According to r²SCAN, Sc12Co6Te [Im-3, no. 204] has an unscreened plasma frequency of 2.01 eV, a Fermi velocity v_F (rms) of 2.27 ×10⁵ m/s, a ρλ of 31.6 ×10⁻¹⁶ Ω m² and a charge-current spin polarization P_j of -18 %. According to r²SCAN, sodium thallide (NaTl) [Cmcm, no. 63] has an unscreened plasma frequency of 5.04 eV, a Fermi velocity v_F (rms) of 7.66 ×10⁵ m/s, a ρλ of 16.7 ×10⁻¹⁶ Ω m², a lowest plasma frequency ω_p of 2.79 eV, a plasma frequency along the direction where it is highest of 6.04 eV and a best-axis ρλ of 12.4 ×10⁻¹⁶ Ω m². According to r²SCAN, Tm4Os7Ge6 [Im-3m, no. 229] has an unscreened plasma frequency of 2.52 eV, a Fermi velocity v_F (rms) of 2.04 ×10⁵ m/s, a ρλ of 18.1 ×10⁻¹⁶ Ω m² and a charge-current spin polarization P_j of 0.0 %. According to r²SCAN, La6Zn2In [Immm] has an unscreened plasma frequency of 1.81 eV, a Fermi velocity v_F (rms) of 1.90 ×10⁵ m/s, a ρλ of 30.7 ×10⁻¹⁶ Ω m², a lowest plasma frequency ω_p of 1.67 eV, a plasma frequency along the direction where it is highest of 1.95 eV and a best-axis ρλ of 26.6 ×10⁻¹⁶ Ω m². At the r2SCAN+rVV10 level, LaSnSb3 [Pbcm, no. 57] shows an unscreened plasma frequency of 3.77 eV, a Fermi velocity v_F (rms) of 6.37 ×10⁵ m/s, a ρλ of 25.1 ×10⁻¹⁶ Ω m², a lowest plasma frequency ω_p of 1.29 eV, a plasma frequency along the direction where it is highest of 4.80 eV and a best-axis ρλ of 16.1 ×10⁻¹⁶ Ω m². At the r²SCAN level, Sr2Au3ZnAl4 [P-4m2, no. 115] shows an unscreened plasma frequency of 5.13 eV, a Fermi velocity v_F (rms) of 6.99 ×10⁵ m/s, a ρλ of 13.4 ×10⁻¹⁶ Ω m², a lowest plasma frequency ω_p of 3.65 eV, a plasma frequency along the direction where it is highest of 5.73 eV and a best-axis ρλ of 10.7 ×10⁻¹⁶ Ω m². At the r²SCAN level, SrCa5 [Amm2] shows an unscreened plasma frequency of 1.44 eV, a Fermi velocity v_F (rms) of 2.84 ×10⁵ m/s, a ρλ of 74.2 ×10⁻¹⁶ Ω m², a lowest plasma frequency ω_p of 1.26 eV, a plasma frequency along the direction where it is highest of 1.68 eV and a best-axis ρλ of 55.8 ×10⁻¹⁶ Ω m². According to r2SCAN+U, ZnMnAsO6 [P-31c, no. 163] has an unscreened plasma frequency of 1.54 eV, a Fermi velocity v_F (rms) of 1.42 ×10⁵ m/s, a ρλ of 32.5 ×10⁻¹⁶ Ω m², a lowest plasma frequency ω_p of 1.00 eV, a plasma frequency along the direction where it is highest of 2.26 eV and a best-axis ρλ of 15.7 ×10⁻¹⁶ Ω m². At the r²SCAN level, VCr3Pt12 [P4/mmm, no. 123] shows an unscreened plasma frequency of 4.40 eV, a Fermi velocity v_F (rms) of 3.02 ×10⁵ m/s, a ρλ of 8.88 ×10⁻¹⁶ Ω m², a lowest plasma frequency ω_p of 3.83 eV, a plasma frequency along the direction where it is highest of 4.65 eV and a best-axis ρλ of 7.87 ×10⁻¹⁶ Ω m². According to r²SCAN, W5Mo4Cr [P4/mmm, no. 123] has an unscreened plasma frequency of 6.00 eV, a Fermi velocity v_F (rms) of 6.13 ×10⁵ m/s, a ρλ of 9.06 ×10⁻¹⁶ Ω m², a lowest plasma frequency ω_p of 5.59 eV, a plasma frequency along the direction where it is highest of 6.19 eV and a best-axis ρλ of 8.59 ×10⁻¹⁶ Ω m². At the r2SCAN+rVV10 level, Rb2ThPuSe4 [P2/m, no. 10] shows an unscreened plasma frequency of 0.82 eV, a Fermi velocity v_F (rms) of 1.70 ×10⁵ m/s, a ρλ of 142 ×10⁻¹⁶ Ω m², a lowest plasma frequency ω_p of 0.34 eV, a plasma frequency along the direction where it is highest of 0.99 eV and a best-axis ρλ of 93.9 ×10⁻¹⁶ Ω m². At the r²SCAN level, nickel monoaluminide (NiAl) [P2_13, no. 198] shows an unscreened plasma frequency of 2.81 eV, a Fermi velocity v_F (rms) of 3.60 ×10⁵ m/s and a ρλ of 24.3 ×10⁻¹⁶ Ω m².